DFT results

With DFT-r2SCAN, we obtain for Ti3ZnC2 in P63/mmc a bulk elastic modulus of 155 GPa. With DFT-r2SCAN, we obtain for TlCu2S2 in I4/mmm, no. 139 a bulk elastic modulus of 47 GPa. With DFT-r2SCAN, we obtain for Pd3Te4 in C2/m a bulk elastic modulus of 78 GPa. Calculations on BaSn2O3 in C2/c, no. 15 with DFT-r2SCAN yield a bulk elastic modulus of 44 GPa.